First-principles data

| compound | symmetry | case | functional | remark | result |
|---|---|---|---|---|---|
| MgOsO4 | Cmmm | - | r²SCAN | - | lattice parameter a 6.385 Å; b 6.496 Å; cell length c 3.132 Å; density 7.120 g/cm³; mean nearest-neighbor separation 1.896 Å; shortest nearest-neighbor distance 1.792 Å |
| ordered Mg0.75Zn0.25La | P4/mmm, #123 | - | r2SCAN+D3(BJ)+SOC | - | mean density of states in a window of roughly ±0.4 eV centred on EF 0.959 states/eV per atom |
| MgHf2C | R-3m | (11-20) surface, 8.1 Å film | TM | - | WF 3.4 eV |
| Mg6PtGa2 | P-62m | - | GGA-PBEsol | - | elastic constant C44 29.87 GPa; Poisson's ratio (Voigt–Reuss–Hill average) 0.284; speed of sound (longitudinal, polycrystalline) 4.361 km/s; isotropic aggregate VS 2.395 km/s; Debye temperature (elastic) 297.5 K |
| EuTaO4 (europium orthotantalate) | C2/c, #15 | - | GGA-PBEsol | - | lattice parameter a 7.027 Å; b 11.00 Å; cell length c 5.080 Å |
| AgInZrTe3 (010) | P2_1/m, #11 | film 8.2 angstroms in thickness | mBEEF | doubtful: it includes the strain energy of another functional's geometry | E_surf 0.3 J/m2 |
| Sr2Ni4GeSi | P-3m1 | neutral Ni vacancy (next to 3 Ni and 3 Si), 32-atom cell, from the pure elements | GGA-PBEsol | - | formation energy 1.1 eV |
| La2Ni4GaSi3 | P-4m2, #115 | neutral La-on-Ni antisite (site 3 of 3), supercell of 30 atoms | HSE12s | - | mean density of states in a window of roughly ±0.4 eV centred on EF 0.464 states/eV per atom |
| Co2Pd9Au | P4/mmm | Ni substituting for Co, 1 in 8 | MS0 | - | mean density of states in a window of roughly ±0.4 eV centred on EF 0.836 states/eV per atom; spin polarisation in the vicinity of the Fermi level -21.80 %; total spin moment ms of the cell 26.85 Bohr magnetons; maximum local spin moment 2.366 Bohr magnetons |
| MgHg2SSe2 (100) | Cmc2_1, #36 | film 12.7 angstroms in thickness | GGA-PBEsol | - | E_surf 0.2 J/m2 |
| CsCuBr3 (cesium copper tribromide) | I4/mmm, #139 | (100) surface, film 14.6 angstroms in thickness | DFT-LDA | - | VBM depth below vacuum 6.0 eV |
| TaNb2Si6 | C222, #21 | - | GGA-PBEsol | - | atomic volume 14 Å^3/atom |